Within PBEsol on r2SCAN geometries, vacancy-mediated migration of zirconium in niobium trialuminide (NbAl$_{3}$) (I4/mmm) (on Al's site, paired with a vacancy of Al) (remark: the same calculation in r2SCAN missed its lab check) is found to have a diffusion activation energy at constant vacancy concentration of 1.17 eV. Vacancy-mediated migration of gold in rhodium aluminide (RhAl) (Pm$\bar{3}$m) (on Rh's site, paired with a vacancy of Rh) was studied in r²SCAN (remark: this method missed its lab check; an upper bound), where its diffusion activation energy at constant vacancy concentration equals 3.24 eV. Vacancy-mediated migration of molybdenum in AlOs (Pm$\bar{3}$m) (starting from Mo on Os's site and a vacancy of Os, whose lowest pair has Mo moved to Al's site) was studied in optB86b-vdW on r2SCAN geometries (remark: the same calculation in r2SCAN missed its lab check; an upper bound), where its diffusion activation energy at constant vacancy concentration equals 2.59 eV. Vacancy-mediated migration of gold in diniobium nitride (Nb$_{2}$N) (P$\bar{3}$1m) (on Nb's site, paired with a vacancy of Nb) was studied in PBEsol on r2SCAN geometries (remark: the same calculation in r2SCAN missed its lab check), where its diffusion activation energy at constant vacancy concentration equals 2.93 eV. Vacancy-mediated migration of rhodium in iridium oxide (IrO$_{2}$) (P4$_{2}$/mnm) (on Ir's site, paired with a vacancy of Ir) was studied in RPBE on r2SCAN geometries (remark: the same calculation in r2SCAN missed its lab check), where its diffusion activation energy at constant vacancy concentration equals 3.90 eV. Within RPBE on r2SCAN geometries, vacancy-mediated migration of potassium in titanium carbide (TiC) (Fm$\bar{3}$m) (on Ti's site, paired with a vacancy of Ti) (remark: the same calculation in r2SCAN missed its lab check; an upper bound; a lower path may be missing) is found to have a diffusion activation energy at constant vacancy concentration of 0.59 eV. Within r²SCAN, the calcium–vacancy pair moving on the titanium sublattice in CNTi$_{2}$ (I4$_{1}$/amd) (an ordered alloy) (remark: this method missed its lab check) is found to have a diffusion activation energy at constant vacancy concentration of 4.38 eV. Vacancy-mediated migration of vanadium in titanium disilicide (TiSi$_{2}$) (Cmcm) (on Ti's site, paired with a vacancy of Ti, axes a < c < b) was studied in RPBE on r2SCAN geometries (remark: the same calculation in r2SCAN missed its lab check; an upper bound), where its diffusion activation energy at constant vacancy concentration equals 4.41 eV. Vacancy-mediated migration of bismuth in platinum dialuminide (PtAl$_{2}$) (Fm$\bar{3}$m) (on Al's site, paired with a vacancy of Al) was studied in r²SCAN (remark: this method missed its lab check), where its diffusion activation energy at constant vacancy concentration equals 0.53 eV. Within r²SCAN, vacancy-mediated migration of germanium in tantalum diboride (TaB$_{2}$) (P6/mmm) (on Ta's site, paired with a vacancy of Ta) (remark: this method missed its lab check; the ideal crystal is unstable in this method) is found to have a diffusion activation energy at constant vacancy concentration of 4.30 eV. Vacancy-mediated migration of osmium in tantalum nitride (TaN) (P$\bar{6}$m2) (on Ta's site, paired with a vacancy of Ta) was studied in RPBE on r2SCAN geometries (remark: the same calculation in r2SCAN missed its lab check), where its diffusion activation energy at constant vacancy concentration equals 2.42 eV. Ca migration by the vacancy mechanism in HfN (Fm-3m) (on Hf's site, paired with a vacancy of Hf) was studied in optB86b-vdW on r2SCAN geometries (remark: the same calculation in r2SCAN missed its lab check), where its diffusion activation energy at constant vacancy concentration equals 4.76 eV. Vacancy-mediated migration of tin in hafnium carbide (HfC) (Fm$\bar{3}$m) (on C's site, paired with a vacancy of C) was studied in RPBE on r2SCAN geometries (remark: the same calculation in r2SCAN missed its lab check), where its diffusion activation energy at constant vacancy concentration equals 3.14 eV. Vacancy-mediated migration of zirconium in titanium silicon carbide (Ti$_{3}$SiC$_{2}$) (P6$_{3}$/mmc) (on Si's site, paired with a vacancy of Si) was studied in PBEsol on r2SCAN geometries (remark: the same calculation in r2SCAN missed its lab check), where its diffusion activation energy at constant vacancy concentration equals 1.06 eV. Vacancy-mediated migration of iridium in molybdenum disilicide (MoSi$_{2}$) (I4/mmm) (on Mo's site, paired with a vacancy of Mo) was studied in PBEsol on r2SCAN geometries (remark: the same calculation in r2SCAN missed its lab check; may not be converged with the cell's size; an upper bound), where its diffusion activation energy at constant vacancy concentration equals 5.83 eV. Within optB86b-vdW on r2SCAN geometries, vacancy-mediated migration of calcium in titanium monosilicide (TiSi) (Pnma) (on Si's site, paired with a vacancy of Si, axes b < c < a) (remark: the same calculation in r2SCAN missed its lab check) is found to have a diffusion activation energy at constant vacancy concentration of 1.13 eV.